First-principles data

## hydroxylated monoclinic HfO2(001) surface (7.6 bridging OH/nm²), surface O atom (bonded to 2 Hf, and to Al of the adsorbate; 0.2 Å below the adsorbate-free surface's top heavy atom) beside the adsorbed product of the step O-H* + AlCl3 → O-AlCl2* + HCl, adsorbed at a surface density of 0.95 × 10¹⁴ per cm²
r2SCAN+rVV10 results
remark: the product may have lower forms
min. O-Hf bond distance: 2.04 Å
longest O–Hf bond: 2.15 Å
interatomic distance of the O-Al bond (substrate to adsorbate): 1.81 Å